First-principles data

Compound, Symmetry, System, Theory, Result
BaPbTi2O6, I4mm, -, HSE, theoretical least direct gap 3.64 eV
Pt5GaAs, P4/mmm, -, r²SCAN, energy of formation -0.39 eV per atom
ordered LaIn0.5Al0.5H6, R-3, "temperature: 300, bands: hse06, carriers: holes, doping: 19", phonons at Γ and the response to a field (r²SCAN), "static permittivity, as AMSET was given it 20.7; polar phonon's effective energy 86 meV"
LaI5, P2_1/m, -, r²SCAN+rVV10, mean electron mass 1.46 electron masses
GaGe2P, R3m, -, HSE, theoretical band gap 1.17 eV
PbY2I2, P-3m1, -, r²SCAN+rVV10, mean electron mass 0.34 electron masses
CaPb3Cl4F4, P4mm, -, r²SCAN, volume 19.6 Å³ per atom
MgPtSe, F-43m, -, r²SCAN, net moment 0.00 μB per atom